First-principles data

hydroxylated α-Al2O3(0001), with 15.3 bridging OH per nm², reaction O-SiHCl2* + H2O → O-SiHCl(OH)* + HCl (co-reactant's ligand exchange; following O-H* + SiHCl3 → O-SiHCl2* + HCl; the grafted Si is bonded to one O of the surface), 1.37 nm² cell; r2SCAN+rVV10; new Si-O bond length in the product: 1.64 Å